1. clean Si(001)-(2×1) under −3.0% biaxial strain, reaction PH3(g) → PH2* + H* (dissociative adsorption) at the two atoms of one dimer (bare Si and bare Si), 2.22 nm² slab cell: r²SCAN+rVV10 (remark: this method missed its lab check on barriers) Ea from the adsorbed state 0.78 eV, relative energy of the transition state (zero = separated reactants) -0.52 eV, energy barrier of the reverse step 1.79 eV
2. a-SiO2 (4.1 OH/nm²), reaction O-H* + BuCHCH2 → O-(BuCHCH2·H)* (BuCHCH2 = 1-hexene), lateral cell area: 1.45 nm²: rev-vdW-DF2//r²SCAN+rVV10 (remark: r2SCAN+rVV10 missed its lab check on barriers; a higher saddle may lie on the way; an unconfirmed saddle; one patch of a glass that a learned potential made; the slab has a lower form) activation barrier relative to the adsorbed state 1.38 eV, ΔETS (vs. separated reactants) 0.70 eV